the barium aluminum titanium oxide BaAl2Ti2O8 in P-3, trigonal was studied in HSE06 hybrid DFT, where its volume equals 16.4 Å³ per atom.

B11 ZrAg in P4/nmm, tetragonal was studied in DFT (PBEsol), where its phonon-limited resistivity at 300 K along the best direction equals 13.94 μΩ cm, its ratio of the highest to the lowest resistivity by direction equals 1.13, its phonon-limited resistivity at 77 K by Ziman's formula equals 2.45 μΩ cm, its rise of the phonon-limited resistivity with temperature at 300 K equals 0.357 % per K, its Drude lifetime of the electrons at 300 K equals 16.0 fs and its plasma energy in PBEsol equals 4.60 eV.

VWNi6 intermetallic in Pmm2, orthorhombic (wavelength: 633, thickness: 10) was studied in r²SCAN, from the optical spectrum, where its plasma energy of the free electrons equals 3.28 eV.

AgAsS in Pnma was studied in HSE06 hybrid DFT, where its computed least direct gap equals 0.76 eV.

ZnHPO4·H2O in P-1, triclinic (element: O, site: O2) was studied in BSE on r²SCAN, where its depth of the O K edge's first peak under the conduction band by the Bethe-Salpeter equation equals -0.4 eV and its linear dichroism of the O K edge equals 3.44 Mb.

LaAsO4 in I41/a was studied in a fit to the RPA's screening (on r²SCAN's bands), where its inverse range of the screening equals 1.43 Å⁻¹.

Within a fit to the RPA's screening (on r²SCAN's bands), ZnAlAsS in Pmm2 is found to have an inverse range of the screening of 1.22 Å⁻¹.

Mg8V5O16 in P1 was studied in r2SCAN meta-GGA, where its density equals 4.00 g/cm³, its energy above competing phases equals 43 meV/atom and its cohesive energy equals 5.65 eV/atom.